{"compound": "regular Ge-Ge bond near the Ge(001)/GeO₂ interface (nitrided GeO₂)", "system": "1.1 Å into the Ge from interface 2", "method": "TASK", "remark": "one site in one model; shallow levels aren't counted", "equilibrium charge state for any Fermi level position in the Ge gap [e]": 0.00}